First-principles data

Within DFT-PBE, NaBH4 (Cmc21) is found to have a net magnetic moment of 0.00 μB per atom.
Within r²SCAN+rVV10, La8Mg3NiMn4O24 (#148) is found to have a net magnetic moment of 0.20 μB per atom.
SrRh2Cu3 (#191) was studied in DFT (r2SCAN), where its net magnetic moment equals 0.17 μB per atom.
Cr2PtZn (P4/mmm) was studied in DFT-PBE, where its net magnetic moment equals 0.00 μB per atom.
Within DFT (r2SCAN), PbBi3O4Te2 (#38) is found to have a net magnetic moment of 0.00 μB per atom.
Within DFT-PBE, Ca2CoNi3 (#166) is found to have a net magnetic moment of 0.33 μB per atom.
MnAlSi (#107) was studied in DFT (r2SCAN), where its net magnetic moment equals 0.00 μB per atom.
Within r²SCAN+rVV10, CsAgZrSe3 (#63) is found to have a net magnetic moment of 0.00 μB per atom.
Within r²SCAN+U, CoRuO4 (#109) is found to have a net magnetic moment of 0.00 μB per atom.
LiTiIn2 (#123) was studied in DFT (r2SCAN), where its net magnetic moment equals 0.12 μB per atom.
tetragonal CoSe (#129) was studied in r²SCAN+rVV10, where its net magnetic moment equals 0.00 μB per atom.
K2LiIrO6 (#225) was studied in DFT-PBE, where its net magnetic moment equals 0.00 μB per atom.
Sr2NiIrO6 (#87) was studied in DFT (r2SCAN), where its net magnetic moment equals 0.00 μB per atom.
CaSiF6 (#225) was studied in PBE0, where its net magnetic moment equals 0.00 μB per atom.
BaRh4Sb12 (#204) was studied in DFT (r2SCAN), where its net magnetic moment equals 0.00 μB per atom.
Be3Ti2N4 (#194) was studied in DFT (r2SCAN), where its net magnetic moment equals 0.00 μB per atom.
KSr2Au3Bi3 (P63/mcm) was studied in DFT (r2SCAN), where its net magnetic moment equals 0.00 μB per atom.
Within DFT (r2SCAN), NiGeSe (#198) is found to have a net magnetic moment of 0.00 μB per atom.
Within DFT (r2SCAN), BaIn2Sb2 (#194) is found to have a net magnetic moment of 0.00 μB per atom.
Rh2FeSi (#139) was studied in DFT (r2SCAN), where its net magnetic moment equals 1.03 μB per atom.
LaNi2Zn (Pnma) was studied in DFT-PBE, where its net magnetic moment equals 0.00 μB per atom.
Within r²SCAN+U, Li2MgTiO4 (#44) is found to have a net magnetic moment of 0.00 μB per atom.
HoOCl (#166) was studied in r²SCAN+rVV10 (remark: 4f moments left out), where its net magnetic moment equals 0.00 μB per atom.
Ba3BiAs (#161) was studied in DFT (r2SCAN), where its net magnetic moment equals 0.00 μB per atom.
KRaBi (F-43m) was studied in r²SCAN+rVV10, where its net magnetic moment equals 0.00 μB per atom.
PCl13 (#82) was studied in r²SCAN+D4, where its net magnetic moment equals 0.00 μB per atom.
Within r²SCANh, PbCdMo2O8 (#82) is found to have a net magnetic moment of 0.00 μB per atom.
α-CsPbI3 (#221) was studied in rev-vdW-DF2, where its net magnetic moment equals 0.00 μB per atom.
Sc2Ni2Ge (#71) was studied in DFT (r2SCAN), where its net magnetic moment equals 0.00 μB per atom.
Within DFT-PBE, NiBrCl (#160) is found to have a net magnetic moment of 0.00 μB per atom.
Within DFT-PBE, HgAl2S4 (#82) is found to have a net magnetic moment of 0.00 μB per atom.
MnO(OH) (#62) was studied in r²SCAN+U, where its net magnetic moment equals 0.00 μB per atom.